Q: What does r²SCAN give for the (10-10) surface of AuPt (space group R-3m, No. 166) (6.5 Å film)?
A: The computed band gap is 0.0 eV.
In experiments on bulk Au0.5Pt0.5 (alloy), the band gap is 0 eV (metallic, no gap).

Q: What does LDA give for CuZnPd<sub>2</sub>Ir<sub>4</sub>B<sub>4</sub> (space group P1, No. 1)?
A: The computed band gap is 0.0 eV.

Q: What does HSE06 give for the (001) surface of B1 lithium chloride (7.7 Å film)?
A: The computed band gap is 6.9 eV.
Measurements on bulk LiCl (NaCl structure, Fm-3m) find a band gap of 9.4 eV.

Task: estimate the HSE06@PBE result for PtHfS<sub>4</sub> (space group C2/m, No. 12).
Answer: computed band gap 1.3 eV

Q: What does GGA-PBEsol give for the (100) surface of GaInSTe (space group Pmn2<sub>1</sub>, No. 31) (8.2 Å film)?
A: The computed band gap is 0.5 eV.

Q: What does GGA-PBE give for a thin film exposing the (10-10) face of AlGa (about 8 Å thick ({211} on the underlying cubic axes), with Zn for the outermost Al)?
A: The computed band gap is 0.0 eV.

Q: What does GGA-PBE give for copper indium sulfide (CuInS<sub>2</sub>) (space group P3m1, No. 156)?
A: The computed band gap is 0.0 eV.
Measurements on CuInS2 (phase not stated) find a band gap of 1.45 eV (photocathode material).

Task: estimate the r²SCAN+rVV10 result for Ge<sub>2</sub>ScBiSeTe<sub>4</sub> (space group Cm, No. 8).
Answer: computed band gap 0.7 eV